DFT results

MgCdIn4O8 in F-43m | DFT-PBEsol | polycrystalline shear wave velocity: 2.818 km/s | θD^el: 396.9 K
β-Y2Si2O7, (110) face, 10.7 Å film | DFT-PBEsol | average nearest-neighbor distance: 1.739 Å | slab thickness between the outermost nuclei: 9.633 Å | smallest interatomic separation: 1.622 Å
ScRuFe2O6 in R3, neutral Fe_Sc center, 40-atom cell | DFT-PBE (remark: doubtful) | average outward breathing displacement of the defect's nearest neighbours: -0.042 Å | largest atomic shift in the host crystal: 0.107 Å
3C-SiC in F-43m, In_Si center, 1 in 27 | PET-OMat-S (machine-learned potential) | substitutional energy: 4.2 eV